First-principles data

scheelite-type SrMoO4 (I41/a), holes
functional: r²SCAN + spin-orbit coupling
thermopower S with 1e+18 carriers/cm³ at 900 K: 857 μV K⁻¹
thermopower S with 1e+19 carriers/cm³ at 900 K: 659 μV K⁻¹
thermopower S with 1e+20 carriers/cm³ at 900 K: 461 μV K⁻¹
thermopower S with 1e+21 carriers/cm³ at 900 K: 264 μV K⁻¹

spinel Y2MgS4 (Fd-3m), holes
functional: HSE06 + spin-orbit coupling
thermopower S with 1e+18 carriers/cm³ at 900 K: 756 μV K⁻¹
thermopower S with 1e+19 carriers/cm³ at 900 K: 558 μV K⁻¹
thermopower S with 1e+20 carriers/cm³ at 900 K: 361 μV K⁻¹
thermopower S with 1e+21 carriers/cm³ at 900 K: 177 μV K⁻¹

BaZnSiO4 (P63), holes
functional: r²SCAN + spin-orbit coupling
remark: The holes are so heavy that they may hop rather than move in bands, which the calculation assumes
thermopower S with 1e+18 carriers/cm³ at 900 K: 875 μV K⁻¹
thermopower S with 1e+19 carriers/cm³ at 900 K: 676 μV K⁻¹
thermopower S with 1e+20 carriers/cm³ at 900 K: 478 μV K⁻¹
thermopower S with 1e+21 carriers/cm³ at 900 K: 281 μV K⁻¹

cubic silicon diphosphide, electrons as charge carriers
functional: r²SCAN + spin-orbit coupling
remark: The undoped crystal's own electrons and holes change the coefficient by 10 μV/K or more up to 10²¹ per cm³ at 300 K, up to 10²¹ at 600 K and up to 10²¹ at 900 K, and the second set's often at heavier doping and lower temperature too. Those values, of which some even have their sign reversed, hang on the overlap, and on giving electrons and holes the same relaxation time. r2SCAN can close a real gap. HSE06 gives these bands no gap
thermopower S with 1e+18 carriers/cm³ at 900 K: 14 μV K⁻¹
thermopower S with 1e+19 carriers/cm³ at 900 K: 14 μV K⁻¹
thermopower S with 1e+20 carriers/cm³ at 900 K: 13 μV K⁻¹
thermopower S with 1e+21 carriers/cm³ at 900 K: -9 μV K⁻¹

monoclinic Bi₂InS₄F (C2/m), electrons as charge carriers
functional: r²SCAN + spin-orbit coupling
thermopower S with 1e+18 carriers/cm³ at 900 K: -688 μV K⁻¹
thermopower S with 1e+19 carriers/cm³ at 900 K: -490 μV K⁻¹
thermopower S with 1e+20 carriers/cm³ at 900 K: -294 μV K⁻¹
thermopower S with 1e+21 carriers/cm³ at 900 K: -122 μV K⁻¹

orthorhombic Ag₂Se (disilver selenide) (Pnma), electrons as charge carriers
functional: r²SCAN + spin-orbit coupling
remark: The undoped crystal's own electrons and holes change the coefficient by 10 μV/K or more up to 10¹⁹ per cm³ at 300 K, up to 10²⁰ at 600 K and up to 10²⁰ at 900 K, and the second set's often at heavier doping and lower temperature too. Those values, of which some even have their sign reversed, hang on the gap, and on giving electrons and holes the same relaxation time. r2SCAN usually makes a gap too narrow. HSE06 gives these bands a gap of 0.28 eV
thermopower S with 1e+18 carriers/cm³ at 900 K: 14 μV K⁻¹
thermopower S with 1e+19 carriers/cm³ at 900 K: 4 μV K⁻¹
thermopower S with 1e+20 carriers/cm³ at 900 K: -66 μV K⁻¹

monoclinic ZrGe₂F₈ (C2/m), valence-band holes
functional: HSE06 + spin-orbit coupling
thermopower S with 1e+18 carriers/cm³ at 900 K: 803 μV K⁻¹
thermopower S with 1e+19 carriers/cm³ at 900 K: 605 μV K⁻¹
thermopower S with 1e+20 carriers/cm³ at 900 K: 406 μV K⁻¹
thermopower S with 1e+21 carriers/cm³ at 900 K: 207 μV K⁻¹

Rb3NaBe2F8 (P-3m1), electrons
functional: HSE06 + spin-orbit coupling
thermopower S with 1e+18 carriers/cm³ at 900 K: -553 μV K⁻¹
thermopower S with 1e+19 carriers/cm³ at 900 K: -356 μV K⁻¹
thermopower S with 1e+20 carriers/cm³ at 900 K: -171 μV K⁻¹

trigonal S (elemental sulfur) (P3₂21), electrons as charge carriers
functional: HSE06 + spin-orbit coupling
thermopower S with 1e+18 carriers/cm³ at 900 K: -714 μV K⁻¹
thermopower S with 1e+19 carriers/cm³ at 900 K: -516 μV K⁻¹
thermopower S with 1e+20 carriers/cm³ at 900 K: -319 μV K⁻¹
thermopower S with 1e+21 carriers/cm³ at 900 K: -132 μV K⁻¹

tetragonal Cu₂GaAlS₄ (I-42m), valence-band holes
functional: r²SCAN + spin-orbit coupling
thermopower S with 1e+18 carriers/cm³ at 900 K: 754 μV K⁻¹
thermopower S with 1e+19 carriers/cm³ at 900 K: 561 μV K⁻¹
thermopower S with 1e+20 carriers/cm³ at 900 K: 365 μV K⁻¹
thermopower S with 1e+21 carriers/cm³ at 900 K: 190 μV K⁻¹

CsZn2HP2O8 (Cmce), electrons
functional: r²SCAN + spin-orbit coupling
thermopower S with 1e+18 carriers/cm³ at 900 K: -552 μV K⁻¹
thermopower S with 1e+19 carriers/cm³ at 900 K: -356 μV K⁻¹
thermopower S with 1e+20 carriers/cm³ at 900 K: -171 μV K⁻¹

portlandite (calcium dihydroxide), valence-band holes
functional: r²SCAN + spin-orbit coupling
thermopower S with 1e+18 carriers/cm³ at 900 K: 855 μV K⁻¹
thermopower S with 1e+19 carriers/cm³ at 900 K: 657 μV K⁻¹
thermopower S with 1e+20 carriers/cm³ at 900 K: 459 μV K⁻¹
thermopower S with 1e+21 carriers/cm³ at 900 K: 266 μV K⁻¹

FeSi-type osmium monosilicide, electrons as charge carriers
functional: HSE06 + spin-orbit coupling
thermopower S with 1e+18 carriers/cm³ at 900 K: 59 μV K⁻¹
thermopower S with 1e+19 carriers/cm³ at 900 K: -317 μV K⁻¹
thermopower S with 1e+20 carriers/cm³ at 900 K: -412 μV K⁻¹
thermopower S with 1e+21 carriers/cm³ at 900 K: -223 μV K⁻¹

rhombohedral Zn₃Al₂Se₆ (R3), electrons as charge carriers
functional: r²SCAN + spin-orbit coupling
thermopower S with 1e+18 carriers/cm³ at 900 K: -420 μV K⁻¹
thermopower S with 1e+19 carriers/cm³ at 900 K: -230 μV K⁻¹
thermopower S with 1e+20 carriers/cm³ at 900 K: -98 μV K⁻¹

GeSb2Te4 (R3m), holes
functional: HSE06 + spin-orbit coupling
thermopower S with 1e+18 carriers/cm³ at 900 K: 29 μV K⁻¹
thermopower S with 1e+19 carriers/cm³ at 900 K: 42 μV K⁻¹
thermopower S with 1e+20 carriers/cm³ at 900 K: 104 μV K⁻¹
thermopower S with 1e+21 carriers/cm³ at 900 K: 58 μV K⁻¹

Hg3BeS4 (I-42m), holes
functional: r²SCAN + spin-orbit coupling
remark: The undoped crystal's own electrons and holes change the coefficient by 10 μV/K or more up to 10¹⁸ per cm³ at 900 K, and the second set's often at heavier doping and lower temperature too. Those values hang on the gap, and on giving electrons and holes the same relaxation time. r2SCAN usually makes a gap too narrow. HSE06 gives these bands a gap of 1.38 eV
thermopower S with 1e+18 carriers/cm³ at 900 K: 251 μV K⁻¹
thermopower S with 1e+19 carriers/cm³ at 900 K: 547 μV K⁻¹
thermopower S with 1e+20 carriers/cm³ at 900 K: 361 μV K⁻¹
thermopower S with 1e+21 carriers/cm³ at 900 K: 179 μV K⁻¹

MgTi2O2(PO4)2 (P21/c), holes
functional: HSE06 + spin-orbit coupling
thermopower S with 1e+18 carriers/cm³ at 900 K: 822 μV K⁻¹
thermopower S with 1e+19 carriers/cm³ at 900 K: 624 μV K⁻¹
thermopower S with 1e+20 carriers/cm³ at 900 K: 425 μV K⁻¹
thermopower S with 1e+21 carriers/cm³ at 900 K: 226 μV K⁻¹

orthorhombic SrMgSi (Pnma), valence-band holes
functional: HSE06 + spin-orbit coupling
thermopower S with 1e+18 carriers/cm³ at 900 K: -51 μV K⁻¹
thermopower S with 1e+19 carriers/cm³ at 900 K: 116 μV K⁻¹
thermopower S with 1e+20 carriers/cm³ at 900 K: 240 μV K⁻¹
thermopower S with 1e+21 carriers/cm³ at 900 K: 92 μV K⁻¹

monoclinic CaMoN₃ (C2/m), electrons as charge carriers
functional: HSE06 + spin-orbit coupling
thermopower S with 1e+18 carriers/cm³ at 900 K: -821 μV K⁻¹
thermopower S with 1e+19 carriers/cm³ at 900 K: -626 μV K⁻¹
thermopower S with 1e+20 carriers/cm³ at 900 K: -427 μV K⁻¹
thermopower S with 1e+21 carriers/cm³ at 900 K: -228 μV K⁻¹

hexagonal NH₄In(HPO₃)₂ (P6₃mc), valence-band holes
functional: r²SCAN + spin-orbit coupling
thermopower S with 1e+18 carriers/cm³ at 900 K: 734 μV K⁻¹
thermopower S with 1e+19 carriers/cm³ at 900 K: 536 μV K⁻¹
thermopower S with 1e+20 carriers/cm³ at 900 K: 337 μV K⁻¹
thermopower S with 1e+21 carriers/cm³ at 900 K: 140 μV K⁻¹

orthorhombic TaRhSi (Pnma), valence-band holes
functional: HSE06 + spin-orbit coupling
thermopower S with 1e+18 carriers/cm³ at 900 K: 2 μV K⁻¹
thermopower S with 1e+19 carriers/cm³ at 900 K: 2 μV K⁻¹
thermopower S with 1e+20 carriers/cm³ at 900 K: 4 μV K⁻¹
thermopower S with 1e+21 carriers/cm³ at 900 K: 12 μV K⁻¹

rhombohedral Sr₃Sc(BO₃)₃ (R-3), valence-band holes
functional: HSE06 + spin-orbit coupling
remark: The holes are so heavy that they may hop rather than move in bands, which the calculation assumes
thermopower S with 1e+18 carriers/cm³ at 900 K: 837 μV K⁻¹
thermopower S with 1e+19 carriers/cm³ at 900 K: 639 μV K⁻¹
thermopower S with 1e+20 carriers/cm³ at 900 K: 440 μV K⁻¹
thermopower S with 1e+21 carriers/cm³ at 900 K: 240 μV K⁻¹

orthorhombic Cs₄Mg₃H₁₀ (Cmce), valence-band holes
functional: r²SCAN + spin-orbit coupling
thermopower S with 1e+18 carriers/cm³ at 900 K: 770 μV K⁻¹
thermopower S with 1e+19 carriers/cm³ at 900 K: 572 μV K⁻¹
thermopower S with 1e+20 carriers/cm³ at 900 K: 374 μV K⁻¹
thermopower S with 1e+21 carriers/cm³ at 900 K: 178 μV K⁻¹

SrCaZnSbAs (Cmc21), holes
functional: HSE06 + spin-orbit coupling
thermopower S with 1e+18 carriers/cm³ at 900 K: 485 μV K⁻¹
thermopower S with 1e+19 carriers/cm³ at 900 K: 334 μV K⁻¹
thermopower S with 1e+20 carriers/cm³ at 900 K: 168 μV K⁻¹

tetragonal GaMoO₄F (P4/nmm), electrons as charge carriers
functional: r²SCAN + spin-orbit coupling
thermopower S with 1e+18 carriers/cm³ at 900 K: -757 μV K⁻¹
thermopower S with 1e+19 carriers/cm³ at 900 K: -559 μV K⁻¹
thermopower S with 1e+20 carriers/cm³ at 900 K: -361 μV K⁻¹
thermopower S with 1e+21 carriers/cm³ at 900 K: -168 μV K⁻¹

orthorhombic BaLaAgSeS₂ (Cmcm), electrons as charge carriers
functional: HSE06 + spin-orbit coupling
thermopower S with 1e+18 carriers/cm³ at 900 K: -616 μV K⁻¹
thermopower S with 1e+19 carriers/cm³ at 900 K: -418 μV K⁻¹
thermopower S with 1e+20 carriers/cm³ at 900 K: -226 μV K⁻¹
thermopower S with 1e+21 carriers/cm³ at 900 K: -75 μV K⁻¹

monoclinic BaSr(O₂)₂ (C2/m), electrons as charge carriers
functional: r²SCAN + spin-orbit coupling
thermopower S with 1e+18 carriers/cm³ at 900 K: -769 μV K⁻¹
thermopower S with 1e+19 carriers/cm³ at 900 K: -570 μV K⁻¹
thermopower S with 1e+20 carriers/cm³ at 900 K: -373 μV K⁻¹
thermopower S with 1e+21 carriers/cm³ at 900 K: -180 μV K⁻¹

monoclinic AuSiAs (C2), valence-band holes
functional: r²SCAN + spin-orbit coupling
remark: The undoped crystal's own electrons and holes change the coefficient by 10 μV/K or more up to 10¹⁸ per cm³ at 600 K and up to 10¹⁹ at 900 K, and the second set's often at heavier doping and lower temperature too. Those values hang on the gap, and on giving electrons and holes the same relaxation time. r2SCAN usually makes a gap too narrow. HSE06 gives these bands a gap of 0.78 eV
thermopower S with 1e+18 carriers/cm³ at 900 K: 128 μV K⁻¹
thermopower S with 1e+19 carriers/cm³ at 900 K: 385 μV K⁻¹
thermopower S with 1e+20 carriers/cm³ at 900 K: 284 μV K⁻¹
thermopower S with 1e+21 carriers/cm³ at 900 K: 125 μV K⁻¹

GaSe2 (P-1), electrons
functional: HSE06 + spin-orbit coupling
thermopower S with 1e+18 carriers/cm³ at 900 K: -570 μV K⁻¹
thermopower S with 1e+19 carriers/cm³ at 900 K: -375 μV K⁻¹
thermopower S with 1e+20 carriers/cm³ at 900 K: -202 μV K⁻¹
thermopower S with 1e+21 carriers/cm³ at 900 K: -80 μV K⁻¹

tetragonal Na₂MgB₄N₄H₂₀ (I4₁/a), valence-band holes
functional: HSE06 + spin-orbit coupling
remark: The holes are so heavy that they may hop rather than move in bands, which the calculation assumes
thermopower S with 1e+18 carriers/cm³ at 900 K: 835 μV K⁻¹
thermopower S with 1e+19 carriers/cm³ at 900 K: 636 μV K⁻¹
thermopower S with 1e+20 carriers/cm³ at 900 K: 438 μV K⁻¹
thermopower S with 1e+21 carriers/cm³ at 900 K: 238 μV K⁻¹

orthorhombic BaTa₆O₁₆ (Amm2), electrons as charge carriers
functional: r²SCAN + spin-orbit coupling
thermopower S with 1e+18 carriers/cm³ at 900 K: -694 μV K⁻¹
thermopower S with 1e+19 carriers/cm³ at 900 K: -496 μV K⁻¹
thermopower S with 1e+20 carriers/cm³ at 900 K: -300 μV K⁻¹
thermopower S with 1e+21 carriers/cm³ at 900 K: -120 μV K⁻¹

rhombohedral BiSb₃Te₆ (R-3m), valence-band holes
functional: HSE06 + spin-orbit coupling
thermopower S with 1e+18 carriers/cm³ at 900 K: 43 μV K⁻¹
thermopower S with 1e+19 carriers/cm³ at 900 K: 84 μV K⁻¹
thermopower S with 1e+20 carriers/cm³ at 900 K: 193 μV K⁻¹
thermopower S with 1e+21 carriers/cm³ at 900 K: 73 μV K⁻¹